amorphous SiO₂ with 4.1 OH/nm², H2O adsorbed on a full inhibitor layer of trimethoxy(propyl)silane (bound by Si(nPr)(OMe)3 + H* → SiC5H13O2* + CH4O; 2.8 per nm²), 1.45 nm² cell; HSE06-D3(BJ)//r2SCAN+rVV10 (remark: r2SCAN+rVV10 missed its lab check on layers' densities and losses; one patch of a glass that a learned potential made; the slab has a lower form); molecular adsorption energy (negative if bound) -0.38 eV